Calculated properties

HSE06 hybrid DFT predicts that I-42d AgGaTe2(101) with an I-42d AgAlTe2(101) overlayer, coincidence cell 2 (remark: not checked against measurements) has a valence band offset ΔEv (positive if lower in AgGaTe2) of -0.23 eV and a conduction band offset ΔEc (positive if lower in AgGaTe2) of 0.67 eV. r2SCAN+rVV10 with HSE06 band edges predicts that R-3 MgTiO3(10-14) on Pnma GdGaO3(100) (remark: 4f levels left out) has a valence band offset ΔEv (positive if lower in GdGaO3) of -0.14 eV and a conduction band offset ΔEc (positive if lower in GdGaO3) of -0.70 eV. r2SCAN+rVV10 with HSE06 band edges gives P4_2/mnm TiO2(100) with a Fm-3m CrN(100) overlayer a valence band offset ΔEv (positive if lower in TiO2) of 2.00 eV and a conduction band offset ΔEc (positive if lower in TiO2) of 0.25 eV. r2SCAN+rVV10 with HSE06 band edges gives F-43m CuBr(100) on F-43m AlP(100), fit 2 (remark: this method missed its lab check) a valence band offset ΔEv (positive if lower in AlP) of 0.54 eV and a conduction band offset ΔEc (positive if lower in AlP) of 0.46 eV. r2SCAN+rVV10 with HSE06 band edges gives P63/mmc Sc2O2S(0001) on 4H SiC(0001)A a valence band offset ΔEv (positive if lower in SiC) of -0.75 eV and a conduction band offset ΔEc (positive if lower in SiC) of -0.65 eV. r2SCAN+rVV10 with HSE06 band edges gives I4_1/amd HfSiO4(101) with a P4_2/nmc ZrO2(100) overlayer a valence band offset ΔEv (positive if lower in HfSiO4) of 0.01 eV and a conduction band offset ΔEc (positive if lower in HfSiO4) of -1.59 eV. r2SCAN+rVV10 with dielectric-dependent hybrid r2SCAN band edges gives I-42d ZnGeAs2(110) with a F-43m AlAs(110) overlayer, coincidence cell 4 (remark: this method missed its lab check) a valence band offset ΔEv (positive if lower in ZnGeAs2) of -0.72 eV and a conduction band offset ΔEc (positive if lower in ZnGeAs2) of 0.54 eV. r2SCAN+rVV10 with HSE06 band edges predicts that P-1 Mg2V2O7(001) on Ia-3d Y3Al5O12(110) has a valence band offset ΔEv (positive if lower in Y3Al5O12) of -1.36 eV and a conduction band offset ΔEc (positive if lower in Y3Al5O12) of -3.39 eV. r2SCAN+rVV10 with HSE06 band edges gives I4/mcm TlInSe2(100) with a F-43m AlP(111)A overlayer a valence band offset ΔEv (positive if lower in TlInSe2) of -1.81 eV. r2SCAN+rVV10 with HSE06 band edges gives F-43m InAs(110) with a Fm-3m Rb2PbCl6(110) overlayer a valence band offset ΔEv (positive if lower in InAs) of -2.31 eV and a conduction band offset ΔEc (positive if lower in InAs) of -0.32 eV. r2SCAN+rVV10 predicts that Fd-3m Ge(110) on P-4m2 AlInP2(112) [zincblende (110)], fit 2 (remark: not checked against measurements) has a valence band offset ΔEv (positive if lower in AlInP2) of 1.13 eV and a conduction band offset ΔEc (positive if lower in AlInP2) of -0.31 eV. r2SCAN+rVV10 with HSE06 band edges gives C2/m As2Te3(001) on Fm-3m ZrO2(111) a valence band offset ΔEv (positive if lower in ZrO2) of 3.14 eV and a conduction band offset ΔEc (positive if lower in ZrO2) of -1.19 eV. r2SCAN+rVV10 with HSE06 band edges predicts that R-3m NaScO2(10-14) on P63/mmc MnTe(10-10) has a valence band offset ΔEv (positive if lower in MnTe) of -0.75 eV and a conduction band offset ΔEc (positive if lower in MnTe) of 3.97 eV. r2SCAN+rVV10 with HSE06 band edges gives R-3c Ba3W2O9(01-12) with a Pm-3m K3AuO(110) overlayer a valence band offset ΔEv (positive if lower in Ba3W2O9) of 3.15 eV and a conduction band offset ΔEc (positive if lower in Ba3W2O9) of -0.37 eV. r2SCAN+rVV10 with HSE06 band edges gives F-43m LiAlGe(110) with a P6_3/mmc WSe2(0001) overlayer a valence band offset ΔEv (positive if lower in LiAlGe) of -1.12 eV and a conduction band offset ΔEc (positive if lower in LiAlGe) of -0.03 eV. r2SCAN+rVV10 with HSE06 band edges predicts that Fm-3m SrS(100) on P63mc CdSe(10-10) has a valence band offset ΔEv (positive if lower in CdSe) of -0.78 eV and a conduction band offset ΔEc (positive if lower in CdSe) of 1.18 eV.